DFT results

compound & symmetry & case & theory & surface energy γ [J/m2] & measured \\
\hline
(010) Ta$_3$CN$_2$ surface & Amm2 & slab thickness = 4.6 Å & PET-OMAD-S (machine-learned potential) & 3.10 & - \\
stishovite (silica) & P4$_2$/mnm & (110) surface plane, slab thickness = 15.0 Å & MACE-MPA-0 (machine-learned potential) & 1.02 & SiO2 (amorphous): mean surface energy 0.259 J/m² (296 K, surface in air, HF solution calorimetry) \\